Simulation summary

1. Al₂CTe (space group Pna2₁): HSEsol E_f -0.29 eV per atom
2. NiScAs (space group F4̄3m): HSE06 hybrid DFT E_f -1.14 eV per atom
3. NiNb₂Se₆ (space group C2/m): r²SCAN+rVV10 E_f -0.70 eV per atom
4. InBiS₂ (space group I4̄2d): r²SCAN+rVV10 E_f -0.38 eV per atom
5. BPH₄ (space group P3₁): r²SCAN+rVV10 E_f -0.16 eV per atom
6. AlSiPN₄ (space group R3̄): r2SCAN meta-GGA E_f -1.14 eV per atom
7. PbSrSe₂ (space group R3̄m): r²SCAN+rVV10 E_f -1.51 eV per atom
8. Na₆Fe₃P₄O₁₆ (space group P1̄): r²SCAN+U E_f -2.32 eV per atom
9. HgMg₂BiNa₇TeO₁₂ (space group C2): r2SCAN meta-GGA E_f -1.73 eV per atom
10. germanium dioxide (space group I4₁/amd): r2SCAN meta-GGA E_f -1.74 eV per atom [observed: GeO2 (phase not stated): formation enthalpy = -128.6 kcal/mol (298 K)]
11. BaBi8O (space group P-3m1): r2SCAN meta-GGA E_f -0.52 eV per atom
12. Ge₃Te₄ (space group R3̄m): r2SCAN meta-GGA E_f 0.00 eV per atom
13. Pd₂NiO₃ (space group Cccm): r²SCAN+U E_f -0.80 eV per atom
14. PdIBr (space group P2₁2₁2₁): r2SCAN meta-GGA E_f -0.35 eV per atom
15. BiCdSrCs₂As (space group Pbam): r²SCAN+rVV10 E_f -0.71 eV per atom
16. ordered HgSe₀.₈S₀.₂ (space group R3m): r²SCAN+rVV10 E_f -0.22 eV per atom
17. LiCdBSe3 (space group Cc): r²SCAN+rVV10 E_f -0.64 eV per atom
18. Ta₄SiAs₃ (space group Pmm2): r²SCAN+rVV10 E_f -0.54 eV per atom
19. RuTiBa₃O₆ (space group R3̄c): DFT (PBEsol) E_f -2.54 eV per atom
20. ordered Sc₀.₅Al₀.₅N (space group Pna2₁): r2SCAN meta-GGA E_f -1.74 eV per atom
21. Na3HSe (space group Pm-3m): r2SCAN meta-GGA E_f -0.85 eV per atom
22. ordered Ge₀.₉Si₀.₁ (space group I4̄m2): r2SCAN meta-GGA E_f 0.00 eV per atom
23. Al₃Ba₃N₅ (space group P2₁3): r2SCAN meta-GGA E_f -1.05 eV per atom
24. Ti₃Li₂O₆ (space group Fddd): r2SCAN meta-GGA E_f -2.99 eV per atom
25. CuLi (space group P6/mmm): r2SCAN meta-GGA E_f 0.09 eV per atom
26. CuCeLaO₄ (space group P3m1): r²SCAN+U E_f -3.08 eV per atom
27. HgCa₂Se₃ (space group P3̄m1): r²SCAN+rVV10 E_f -1.54 eV per atom
28. Sr5Se14 (space group P-4): r²SCAN+rVV10 E_f -1.19 eV per atom
29. V₂PbBaCs₂O₈ (space group P2₁): r2SCAN meta-GGA E_f -2.52 eV per atom
30. Cu7S3Cl4 (space group P3m1): r2SCAN meta-GGA E_f -0.49 eV per atom
31. Tc₂Ti₂C₃ (space group C2/m): r2SCAN meta-GGA E_f -0.53 eV per atom
32. Rh₇Os₈Li₆ (space group P3̄m1): r2SCAN meta-GGA E_f -0.07 eV per atom